r²SCAN+rVV10 predicts that the reaction Ge-Se + H2S → Ge-SH + H-Se of one molecule with one Ge-Se bond in amorphous GeSe2 (at one 2.4 Å bond picked for a low transition state, with the attacked Ge bonded to 4 Se, and the leaving Se to 2 Ge at an angle of 81° to the bond, at the transition state) (remark: a learned potential made the glass) has a q_Bader(attacked Ge) of 1.03 e, a q_Bader(leaving Se) of -0.60 e, an atoms-in-molecules (AIM) net charge of the molecule's sulfur of -0.12 e and an AIM charge on the hydrogen atom being transferred of 0.19 e.

r²SCAN on HSE06 geometries gives Ge on Al's site next to interstitial N in wurtzite AlN in P63mc (charge -1, spin 1/2, about Cs symmetry, nucleus: N with 3 Al at 1.83 to 1.91 Å and 1 Ge at 2.03 Å, 2.03 Å from the atom with the most spin) (remark: this charge is never the stable one) a ¹⁴N nuclear quadrupole coupling constant of 1.66 MHz and a site spin magnetisation (Voronoi-cell integration) of 0.146 electrons.

r²SCAN+rVV10 predicts that the reaction Si-H + HBr → Si-Br + H2 of one molecule with one Si-H bond in a-SiC:H (42 at.% H, Si40C44H60) (typical bond, 1.48 Å, Si bonded to 1 H, 1 C, 2 Si, leaving H bonded to 1 Si) (remark: not checked against measurements; the glass is a bond-switching model; other bonds change too; the molecule is no longer intact at the start; includes a lasting rearrangement of the glass) has an E(pre-reaction complex) − E(empty glass) − E(free molecule) of -0.24 eV.

HSE06 on r²SCAN geometries gives F-43m BP containing 6.7×10²⁰ cm⁻³ of C_B defects (1.56% of B sites) (periodic dopants in charge state q = 0, undoped lattice parameters from r2SCAN, w/o SOC) (remark: this method missed its lab check) a calculated doping-induced band gap change between the host-like band edges of -0.085 eV.

r²SCAN+rVV10 gives rock salt-type GaN:Cr (8.33% of cations) (no applied stress, one SQS realization with cell contents Ga44Cr4N48) (remark: an electronic state is unsure) a cell volume normalised by the number of cation sites of 18.61 Å³ and an overall spin moment of the cell obtained from a parallel-spin initial guess of 12 μ_B.

PBEsol on HSE06 geometries gives the complex formed by F on the O site and N on the O site in monoclinic ZrO2 (charge -1, spin 1/2, on the O site with 4 Zr at a mean 2.21 Å and the O site with 3 Zr at a mean 2.09 Å, about C1 symmetry, nucleus: F with 3 Zr at 2.18 to 2.31 Å, part of the defect, 2.18 Å from the atom with the most spin) (remark: in a test radical the isotropic part was over 25% off the all-electron value) an isotropic ¹⁹F hyperfine coupling constant of 4.36 MHz and an axial component b of the fluorine-19 hyperfine interaction (A∥ = a_iso + 2b) of 6.65 MHz.

r²SCAN molecular dynamics gives the recoil ejection of SiF from the surface of 2×1 reconstructed Si0.5Ge0.5(100) surface, each dimer atom bearing one H, with F substituted for H at a density of 1.6 per square nanometre (outward-normal kick to the whole SiF group, 1 Si-Si and 2 Si-Ge bonds to the surface, Si 1.55 Å below the highest atom, 1.22 nm² cell, 0 K, one trajectory, 7.872 eV recoil) a max atomic displacement (slab atoms, at the time of SiF escape) of 1.45 angstrom.

GGA-PBEsol predicts that non-crystalline Mo60N15O25 (generated by melt quenching) (remark: a learned potential made the glass) has a typical N–N nearest-neighbor distance of 2.99 angstrom, a typical separation between each N atom and its closest O atom of 2.71 angstrom, a typical separation between each N atom and its closest Mo atom of 1.99 angstrom, a typical O–O nearest-neighbor distance of 2.64 angstrom, a typical separation between each O atom and its closest Mo atom of 2.03 angstrom and a typical Mo–Mo nearest-neighbor distance of 2.58 angstrom.